Computed values

| Crystal | Case | Method | Remark | Mean polar off-centring of titanium along the a axis [Å] | Average polar displacement of Ti along b [Å] | Average c-axis polar displacement of titanium atoms [Å] |
|---|---|---|---|---|---|---|
| perovskite-type BaTiO3 incorporating 1 Al on the Ti sublattice and 1 H in the interstices per 8 formula units | zero-stress geometry in P1, lowest-energy atomic arrangement found, axes chosen so that apc ≤ bpc ≤ cpc | DFT (LDA) | not checked against measurements; includes local shifts around the defects | 0.008 | 0.064 | 0.110 |